Computed values

Formula	Symmetry	Case	Functional	Remark	Result
HfSc7As4	I-42m	-	r²SCAN	doubtful	density of states within about 0.4 eV of the Fermi energy 0.703 states/eV per atom; ΔE$_{mix}$ vs. P4/nmm Sc$_{2}$As and P4/nmm Hf$_{2}$As 0.766 meV/atom
Ru$_{5}$Co$_{7}$	P$\bar{6}$m2	-	LDA	doubtful	density of states within about 0.4 eV of the Fermi energy 1.175 states/eV per atom; spin polarization near the Fermi level -14.40 %; largest local magnetic moment (spin contribution) 1.586 μB
Ca$_{3}$RhZn$_{3}$	P$\bar{1}$	Cu-on-Zn substitution (CuZn) (3-fold site), 1 in every 12 substituted	r²SCAN+SOC	-	density of states within about 0.4 eV of the Fermi energy 0.569 states/eV per atom
TaRuSi	Pnma	neutral Si vacancy, 24-atom cell	optPBE-vdW	-	density of states within about 0.4 eV of the Fermi energy 0.661 states/eV per atom
Hf3Ti2C2N3	Imm2	neutral C vacancy (next to 2 Hf and 4 Ti), 50-atom cell	BEEF-vdW	-	density of states within about 0.4 eV of the Fermi energy 0.315 states/eV per atom
ScGe$_{2}$	Cmcm	Ga-on-Ge substitution (GaGe) (next to 2 Ge and 6 Sc), 1 in every 36 substituted	r²SCAN+SOC	-	density of states within about 0.4 eV of the Fermi energy 0.400 states/eV per atom
Mo3 Re1 Se8	Imm2	As_Se center (site 4 of 4), 1 in 16	HSE12s	-	density of states within about 0.4 eV of the Fermi energy 0.141 states/eV per atom
AgIn4Bi	Pm	-	PBEsol	-	density of states within about 0.4 eV of the Fermi energy 0.416 states/eV per atom
Zr2Cu2Zn	P4/mbm	-	r²SCAN+SOC	-	density of states within about 0.4 eV of the Fermi energy 0.832 states/eV per atom
ordered LaIr$_{2}$Sn$_{1.5}$Ge$_{0.5}$	P$\bar{4}$m2	neutral H interstitial (H$_\text{i}$), simulation box of 30 atoms	TASK	-	density of states within about 0.4 eV of the Fermi energy 0.407 states/eV per atom
Ti$_{3}$MoCo$_{2}$Cu$_{2}$	P4mm	neutral Cu vacancy (VCu) (next to 4 Co and 5 Ti), simulation box of 32 atoms	PBEsol	-	density of states within about 0.4 eV of the Fermi energy 0.834 states/eV per atom
W$_{2}$NiB$_{2}$	Immm	S-on-B substitution (SB), 1 in every 14 substituted	r²SCAN+SOC	-	density of states within about 0.4 eV of the Fermi energy 0.312 states/eV per atom
Fe$_{3}$Ir	Fm$\bar{3}$m	Mn-on-Fe substitution (MnFe) (next to 8 Fe), 1 in every 24 substituted	r²SCAN	-	density of states within about 0.4 eV of the Fermi energy 0.479 states/eV per atom; spin polarization near the Fermi level -32.33 %; total spin moment per cell 77.4 μB; largest local magnetic moment (spin contribution) 3.634 μB
NpNi$_{2}$	C2/m	La-on-Np substitution (LaNp), 1 in every 12 substituted	PBEsol	-	density of states within about 0.4 eV of the Fermi energy 1.877 states/eV per atom; spin polarization near the Fermi level 1.34 %; total spin moment per cell 3.744 μB; largest local magnetic moment (spin contribution) 2.982 μB
HfTaSn$_{2}$S$_{8}$	C2/m	In-on-Sn substitution (InSn), 1 in every 4 substituted	r²SCAN+D3(BJ)	-	density of states within about 0.4 eV of the Fermi energy 0.317 states/eV per atom
Ti2InGa	P4/mmm	neutral O interstitial, 32-atom cell	HISS	-	density of states within about 0.4 eV of the Fermi energy 0.438 states/eV per atom